Computed values

a Si vacancy near the interface in a HfO2/SiO2/Si(110) stack (0.8 Å into the Si from interface 1, the upper (110) face of Si against SiO2, at a site bonded to 1 O + 3 Si) was studied in HISS (remark: one site in one model; includes a wider rearrangement of the stack; the same calculation in HSE06 missed its lab check), where its +2/0 trap level above the silicon valence band edge equals 0.01 eV.
Within r2SCAN meta-GGA, N on Si's site with added H near the SiO2/Si(001) interface, model 2 (0.8 Å into the a-SiO2 from interface 1) (remark: one site in one model; one charge is only metastable; includes a wider rearrangement of the stack; its rebonding leaves an atom further out short of a bond; its depth differs with its charge; the same calculation in HSE06 missed its lab check) is found to have a +2/+1 trap level above the silicon valence band edge of -0.15 eV, a +2/0 trap level above the silicon valence band edge of -0.73 eV and a +1/0 trap level above the silicon valence band edge of -1.31 eV.